Q: What does rev-vdW-DF2 give for an ordered monolayer of the thiol C6H5F9S (R-SH → RS* + ½ H2, R = 1H,1H,2H,2H-perfluorohexyl) on clean gold (111) surface (3.43 × 10¹⁴ molecules/cm², 1 per cell) (remark: this kind of calculation missed its lab check; without the metal adatoms that real thiolates bind; without the herringbone reconstruction)?
A: The coating thickness t (highest atom of the surface before coating to highest atom of the monolayer, H ignored) is 9.1 Å.

Q: What does transition-state theory on RPBE with PBEsol's prefactor give for an individual Rh atom on the (0001) surface of Hf (remark: the same calculation in r2SCAN+rVV10 missed its lab check on barriers; the slab's magnetism may be an artefact)?
A: The site-to-site jump frequency per path along the easiest direction at 25 °C is 8.9e+06 s⁻¹, the site-to-site jump frequency per path along the easiest direction at 100 °C is 1.1e+08 s⁻¹, the site-to-site jump frequency per path along the easiest direction at 250 °C is 2.1e+09 s⁻¹ and the site-to-site jump frequency per path along the easiest direction at 400 °C is 1.1e+10 s⁻¹.

Q: What does HSE give for the complex formed by a Ge vacancy and P at a substitutional site in diamond-cubic Ge (most stable configuration of each charge state)?
A: The formation energy relative to the unstrained crystal at -1.5% hydrostatic volume strain, defect charge 0 is -152 meV, the formation energy relative to the unstrained crystal at +1.5% hydrostatic volume strain, defect charge 0 is 128 meV, the formation energy relative to the unstrained crystal at -2% biaxial strain in the (001) plane, most stable orientation, defect charge 0 is -487 meV, the formation energy relative to the unstrained crystal at +2% biaxial strain in the (001) plane, most stable orientation, defect charge 0 is 100 meV, the ΔE_form (-1% strain, uniaxial stress ∥ [110], q = 0, most stable orientation) is -200 meV and the ΔE_form (+1% strain, uniaxial stress ∥ [110], q = 0, most stable orientation) is -8 meV.

Q: What does HSE give for the complex formed by an In-site vacancy and a Zn atom occupying an In lattice site in c-In₂O₃ (6-fold O-coordinated In site (mean distance 2.18 Å) and 6-fold O-coordinated In site (mean distance 2.19 Å), total magnetic moment 0 μB for q = -2 and 1 μB for q = -3, metastable configuration for q = -2) (remark: one charge is never the lowest (negative U); a lower electronic state was found; the pair isn't bound at some charges; such values missed their lab check)?
A: The lattice relaxation energy in charge state -2, starting from the relaxed structure of charge state -3 is 2.52 eV.

Q: What does G0W0@ωB97X-D3(BJ)//ωB97X-D3(BJ) give for gaseous ZrF4(thf) (name: tetrafluoro(tetrahydrofuran)zirconium) (remark: not checked against measurements)?
A: The BE of occupied level 1 (levels counted from the highest, degeneracies grouped) is 11.6 eV, the BE of occupied level 2 (levels counted from the highest, degeneracies grouped) is 13.2 eV, the BE of occupied level 3 (levels counted from the highest, degeneracies grouped) is 13.2 eV, the BE of occupied level 4 (levels counted from the highest, degeneracies grouped) is 13.6 eV, the BE of occupied level 5 (levels counted from the highest, degeneracies grouped) is 13.8 eV and the BE of occupied level 6 (levels counted from the highest, degeneracies grouped) is 14.1 eV.

Task: estimate the r2SCAN ΔSCF result for a metal with a share of the trapped electrons at interstitial H (charge -1; with two electrons trapped on metals) in Ga-Zn-O in the amorphous phase (Ga:Zn at. ratio 1:5) (remark: not checked against measurements; a learned potential made the glass; most sites may ionize in a larger cell; most sites include a lasting rearrangement of the glass; most sites are probably less stable than at charge +1).
Answer: Zn 2p binding energy shift scatter (1σ, 42 sites where the selected atom is Zn) 0.32 eV

Task: estimate the r2SCAN on r2SCAN+rVV10 geometries result for a C atom (in C3H8N; bonded to 2 H, N and C) of the adsorbed product of the step Zr(NEtMe)4 → Zr(NEtMe)3* + NEtMe* on clean TiN(100) (surface coverage 0.86 nm⁻²) (remark: the product may have lower forms).
Answer: Q_Bader of C (ground state) 0.45 e

Task: estimate the r2SCAN on r2SCAN+rVV10 geometries result for reacted Ti(OMe)4 (turned into C4H13O5Ti (with OH from the slab, on Si)) on Si(100)(2×1) with 0.5 ML OH and 0.5 ML H paired on each dimer, with OH confined to one side of the row (surface coverage 0.85 nm⁻²) (remark: the surface is metastable, as it has a lower form; other products may be lower).
Answer: adsorbate-induced vacuum level shift relative to the adsorbate-free surface -0.30 eV